| Formula | System | Theory | Remark | Result |
|---|---|---|---|---|
| gaseous BrNO | name: nitrosyl bromide | r2SCAN-D4//ωB97X-D3(BJ) | not checked against measurements; not a one-electron transition, so may not be a spectrum's first strong band | anion vertical detachment energy (the anion is in loosely held pieces) 3.05 eV |
| gaseous CuCp(CNMe) | name: (cyclopentadienyl)(methyl isocyanide)copper | B2GP-PLYP-D3(BJ)//ωB97X-D3(BJ) | not checked against measurements; the ion is at best metastable | anion vertical detachment energy 0.91 eV |